At the r²SCAN ΔSCF level, Br(Te) in zincblende cadmium telluride in F4̄3m (charge +1, atom: Te with 4 Cd at 2.80 to 2.86 Å, 4.6 Å from the defect) (remark: such values missed their lab check, which had only other elements) shows a Te 3d BE shift vs. pristine crystal of 0.31 eV, a Te 3d initial-state CLS vs. defect-free bulk of 0.31 eV and a screening contribution to the Te 3d binding-energy shift with respect to the pristine crystal of 0.00 eV.